Calculated properties

## B2 RuSi
GGA-PBEsol results
Drude plasma energy (mean over directions): 5.657 eV
resistivity times mean free path, ρλ (mean over directions): 17.71 10⁻¹⁶ Ω m²
Poisson's ratio (Hill average): 0.311
longitudinal speed of sound in a polycrystal: 7.110 km/s
transverse speed of sound in a polycrystal: 3.723 km/s
elastic Debye temperature: 536.7 K